Computed values

1. W-Mo compound W3Mo (Fm-3m): r²SCAN magnetic moment per atom 0.00 Bohr magnetons per atom
2. Fe3Ga2O16P4 (P-1): r2SCAN+U mean atomic volume 11.9 A^3/atom
3. Tl2O3 (R-3c): r²SCAN (remark: without scattering by electrons) κph,a (300 K, r2SCAN BTE) 7.02 W m-1 K-1, b-axis lattice thermal conductivity at 300 K from the Boltzmann transport equation with r2SCAN 7.02 W m-1 K-1, κL along c at 300 K (r2SCAN-BTE) 6.08 W m-1 K-1, isotropic average of the lattice thermal conductivity tensor at 300 K without isotopic disorder (phonon Boltzmann equation, r2SCAN meta-GGA) 6.72 W m-1 K-1, κL along the highest-κ direction at 300 K (r2SCAN, BTE) 7.02 W m-1 K-1
4. GePb3Te4 (P4/mmm): r2SCAN+rVV10 E_f -0.33 eV per atom
5. cadmium platinum oxide (CdPt3O6) (Cmmm), temperature: 300: r²SCAN κL along c at 300 K (r2SCAN-BTE) 51.91 W m-1 K-1
6. Sr6Y2Al4O15 (C2): r²SCAN bulk elastic modulus 103 GPa
7. Ba-Zn-Ga compound Ba3ZnGa (Cmcm): GGA-PBEsol ω_log 7.7 meV, electron–phonon coupling constant times mean square phonon energy 30 meV²
8. NbZn2Ga (P4/mmm): linear response in r2SCAN λe-ph 0.14
9. copper zinc gallium telluride (CuZn2GaTe4) (I-42m): TASK TASK-calculated energy separation between the lowest direct gap and the fundamental gap 0.10 eV
10. magnesium zinc oxide (Mg4ZnO5) (C2/m), temperature: 300: GGA-PBEsol PBEsol phonon thermal conductivity in the c direction at 300 K from the Boltzmann transport equation 12.20 W m-1 K-1
11. strontium lanthanum silicide (SrLaSi4) (I-4m2): r²SCAN intrinsic London penetration depth from r²SCAN, with any correction for spin-orbit coupling 58 nm, coherence length ξ of the defect-free superconductor from r2SCAN, with any correction for spin-orbit interaction 1298 nm, electron–phonon coupling constant times mean square phonon energy (r2SCAN, including any spin–orbit correction) 267 meV², α²F-weighted log-average phonon energy from r2SCAN, including any correction for SOC 20.5 meV
12. wolframite indium orthotantalate (P2/c): GLLB-SC theoretical Eg,dir − Eg (GLLB-SC) 0.12 eV
13. sodium copper iron oxide (Na3Cu2FeO6) (C2/m): Meep, on r2SCAN+U with the gap of HSE06 WGP ER (λ = 248 nm) 10.2 dB, pass-axis transmittance of the wire grid at 248 nm 42 %
14. antiperovskite InLa3N (Pm-3m): isotropic Eliashberg theory in r2SCAN superconducting Tc within the isotropic approximation to Eliashberg theory 0.0 K
15. Ir-In-Sn compound Ir5In2Sn5 (I4mm): r²SCAN bulk elastic modulus 155 GPa
16. As2Ba2Cd2MnO2(116) surface (I4/mmm): r²SCAN specific surface energy 0.65 J m⁻²
17. AsCeFO4 (Pnma): r2SCAN+rVV10 E_f -2.62 eV per atom
18. tetragonal cupric chromite (I41/amd), start: HSE06: G₀W₀@HSE06 bandgap from single-shot GW on top of HSE06 2.69 eV, smallest same-spin direct gap from G0W0 on top of HSE06 2.82 eV, spin splitting of the conduction band edge (HSE06+G0W0) 1.60 eV, valence band edge spin splitting (HSE06+G0W0) 1.15 eV
19. HSbSr2 (P4/mmm): r2SCAN+rVV10 theoretical Eg 0.00 eV
20. Cd8STe7 (F-43m): r2SCAN+rVV10 magnetic moment per atom 0.00 Bohr magnetons per atom
21. PbBiS2F (P4/nmm): optB86b-vdW mean atomic volume 22.7 A^3/atom
22. lead disulfide (PbS2) (P63mc): optB86b-vdW magnetic moment per atom 0.00 Bohr magnetons per atom
23. Fe-Ga-Sn compound Fe8Ga2Sn (C2/m): r²SCAN magnetic moment per atom 1.89 Bohr magnetons per atom
24. lithium strontium silver antimonide (Li2SrAg2Sb2) (R-3m): r²SCAN mean atomic volume 23.2 A^3/atom
25. Cu2CdSiTeS3 (Cm): Boltzmann equation in r2SCAN+rVV10 coherence fraction κC/(κP + κC) at 300 K in vdW-corrected r2SCAN 2.68 %, max-to-min anisotropy ratio of the phonon thermal conductivity at 300 K from r²SCAN BTE calculations 1.21, lattice contribution to the thermal conductivity along the least conducting axis at 300 K, calculated by solving the BTE with the r²SCAN functional 3.15 W m-1 K-1, mean relative phonon linewidth at 300 K (dispersion-corrected r2SCAN) 3.5 %, orientation-averaged phonon thermal conductivity at 300 K from r²SCAN Boltzmann transport calculations 3.45 W m-1 K-1
26. zirconium niobium carbide (ZrNbC2) (R-3m): isotropic Eliashberg theory in r2SCAN superconducting Tc within the isotropic approximation to Eliashberg theory 6.6 K
27. cesium copper hafnium telluride (CsCuHfTe3) (P21/m): r²SCAN bulk elastic modulus 26 GPa
28. Sb2Si2Te5 (P-3m1): r2SCAN+D4 elastic shear modulus 25 GPa, Young's modulus E 60 GPa
29. ditin trioxide (Sn2O3) (R-3): vdW-DF3-opt2 magnetic moment per atom 0.00 Bohr magnetons per atom
30. calcium cadmium oxide (CaCd4O5) (P-6m2): HSE HSE06 lattice thermal conductivity in the a direction at 300 K from the phonon BTE 9.24 W m-1 K-1, b-axis lattice thermal conductivity at 300 K (HSE06, phonon BTE) 9.24 W m-1 K-1, lattice thermal conductivity along the c axis at 300 K (BTE, HSE06) 14.09 W m-1 K-1, phonon MFP at 50% of cumulative κL at 300 K from the HSE06 Boltzmann transport equation 80.8 nm, isotopically pure mean κL at 300 K (HSE06, BTE) 11.03 W m-1 K-1, proportion of heat-carrying phonon scattering due to 4-phonon interactions at 300 K (Peierls-Boltzmann equation, HSE06 hybrid functional) 9.0 %
31. silver mercury tin selenide (Ag2HgSnSe4) (I-4): optB86b-vdW mass density 6.25 g/cc, formation energy with respect to competing phases 30 meV atom⁻¹ [expt.: Ag2HgSnSe4 (orthorhombic, Pmn21): density = 6.523 g/cm³ (calculated from X-ray data)]
32. scandium niobium oxide (Sc11Nb3O24) (P1), (12-1) face: r²SCAN specific surface energy 1.14 J m⁻²